Computed values

We ran DD-r²SCAN on Sb on Y's site in cubic Y2O3 (Ia-3) (on the Y site with 6 O neighbours at a mean 2.28 Å, net spin 0 μB at charge 0 and 1 μB at charge -1, in a metastable form at charge -1) (remark: one charge is never the lowest (negative U); the host also self-traps holes; such values missed their lab check) and found that its photon energy of vertical emission on hole capture at charge -1, if radiative is 3.52 eV. When an O atom (neighbours Ga at 1.98 Å (which has 5 O), In at 2.08 Å (5 O), In at 2.24 Å (6 O), Zn at 2.30 Å (5 O)) in amorphous InGaZnO4 with a low mass density of 5.53 g cm⁻³ (melt-quench model no. 7, without defects, 1 eV smearing, energy calibration from the experimental ZnO peak position) is calculated with r²SCAN with half a core hole (remark: not checked against measurements; a learned potential made the glass), the peak photoabsorption cross section in the single-peaked O K-edge spectrum is 1.28 Mb. We ran RPBE//rev-vdW-DF2 on the surface step AlH(CH3)2(ads) → AlH(CH3)(ads) + CH3(ads) on Al-terminated θ-CuAl2(001) with a preadsorbed hfac coverage of 2.2 nm⁻² (1.83 nm² cell, hfac: hexafluoroacetylacetonate) (remark: the layer rearranges into a lower form than its reference; the surface itself rearranges; counts from the reactant's rearranged layer; the search may have missed a lower arrangement of the layer) and found that its reverse reaction barrier with respect to separately adsorbed products is 0.88 eV. When WC (P-6m2) (WC-type, (0001)[1-100] shear under a constant hydrostatic pressure of 4 GPa, other stress components relaxed, stress and strain relative to the hydrostatic state) is calculated with RPBE (remark: not checked against measurements), the ideal shear strength (first maximum of the true stress) is 34.4 GPa and the critical engineering shear strain at the stress peak is 15.6 %. When the reaction La(NCO)3(g) + e⁻ → La(NCO)2⁺(g) + NCO⁻(g) + e⁻ is calculated with CCSD(T)//ωB97X-D3(BJ) (remark: not checked against measurements), the thermodynamic threshold (T = 0 K) is 7.41 eV. We ran r²SCAN+rVV10 on β-Si3N4(0001) with 6.0 OH and 6.0 NH per nm², after Br-for-OH exchange at 4.0 per nm² (surface unit cell of 1.50 nm²) (remark: the starting surface has a lower form) and found that its Ev of the slab's upper half relative to E_vac is -6.45 eV and its CBM of the slab's upper half vs. vacuum is -1.34 eV. We ran HSE06-D3(BJ)//r²SCAN+rVV10 on the etch step (*Ge)2(*GeH)Ge(SH) + HF(g) → (*Ge)(*GeH)GeF(SH) + *GeH (HF breaking the Ge-Ge back bond) on Ge(100)-(2×1) bearing one H and one SH per dimer, with the SH groups lined up along one side of the row (site Ge starting with bonds to S at 2.26 Å and to Ge at 2.45, 2.46, 2.50 Å, 1.28 nm² cell) (remark: r2SCAN+rVV10 missed its lab check on barriers; a lower path may exist) and found that its activation energy from the adsorbed state is 2.10 eV, its energy of the transition state relative to the isolated reactants is 1.67 eV and its reverse activation barrier, Ea,rev is 1.07 eV. We ran PBEsol on O diffusion along the coincidence interface of Ru(0001) with O-terminated α-quartz SiO2(0001) (matched at 13:4 surface cells, rotated by 13.9°, SiO2 strained by -0.9% and -0.9%) (remark: the same calculation in r2SCAN missed its lab check; an idealized interface; some host atoms leave their sites in the lowest form) and found that its excess energy of O on an interstitial site over the most favorable O configuration there is 0.00 eV. We ran harmonic transition-state theory on r²SCAN+rVV10//rev-vdW-DF2 on *CH2OH → *HCHO + *H on the Al/Ru-terminated RuAl(110) facet (remark: the same calculation in rev-vdW-DF2 missed its lab check on barriers; the slab's lower magnetic state isn't used) and found that its log10 kf(200 °C) in s⁻¹ is 6.4, its log10 kf(300 °C) in s⁻¹ is 7.7, its log10 kf(400 °C) in s⁻¹ is 8.6 and its log10 of the reverse reaction rate per site in s⁻¹ at unit coverages and 300 °C is -2.4. When MgZnO2 (Pmc21) with Ge on 12.5% of the Mg sites (2.6×10²¹ cm⁻³) (ordered alloy, periodic array of neutral dopants, at the undoped r2SCAN lattice, no spin-orbit coupling) is calculated with LAK on r²SCAN geometries (remark: not checked against measurements; the host is distorted throughout the cell; the valence band edge is ill-defined), the theoretical mean position of the lowest impurity band within the gap above E_VBM is 0.17 eV, the theoretical impurity band bottom of the lowest in-gap band, above the VBM is 0.08 eV, the theoretical top of the lowest impurity band in the gap above the valence band edge is 0.25 eV, the occupation of the lowest dopant-induced band in the gap is 100 %, the share on Ge of the lowest impurity band in the gap is 0.0 % and the Ge neighbor projection of the lowest in-gap impurity band is 23 %. We ran optB88-vdW//rev-vdW-DF2 on Al(CH3)3 adsorbed on the Al/Cu-terminated (001) surface of η2-CuAl, indexed with b < c < a (remark: the same calculation in rev-vdW-DF2 missed its lab check on binding energies) and found that its harmonic free energy of adsorption at 10 Pa and 200 °C is 0.15 eV, its harmonic free energy of adsorption at 10 Pa and 300 °C is 0.44 eV and its harmonic free energy of adsorption at 10 Pa and 400 °C is 0.72 eV. We ran binary-encounter-Bethe (BEB) theory on G0W0 levels//ωB97X-D3(BJ) on gaseous Ru(tBu-dad) (name: (1,4-di-tert-butyl-1,4-diazabutadiene)ruthenium) (remark: not checked against measurements; a ground state's spin is unsure) and found that its total electron-impact ionization cross section at 50 eV is 41.5 Å², its total electron-impact ionization cross section at 70 eV is 43.2 Å², its total electron-impact ionization cross section at 100 eV is 41.6 Å², its total electron-impact ionization cross section at 200 eV is 32.7 Å², its total electron-impact ionization cross section at 500 eV is 19.1 Å² and its total electron-impact ionization cross section at 1000 eV is 11.5 Å².